{"formula": "behierite (TaBO4)", "case": "(101) face", "xc": "r2SCAN meta-GGA", "E_surf [J/m²]": 1.00}
{"formula": "ZrRhSi", "sg": "P-62m, no. 189", "case": "spin-orbit: if heavy", "xc": "r2SCAN meta-GGA", "r2SCAN logarithmically averaged phonon energy ħω_log, with the spin-orbit coupling correction if any [meV]": 16.6, "clean-limit London penetration depth (r2SCAN, with any spin-orbit correction) [nm]": 91, "intrinsic coherence length ξ_0 (r²SCAN, SOC-corrected where applicable) [nm]": 68, "relative spread of the superconducting gap over the Fermi surface (r2SCAN, with any SOC correction) [%]": 60, "λ⟨ω²⟩ (r2SCAN, with any SOC correction) [meV²]": 283}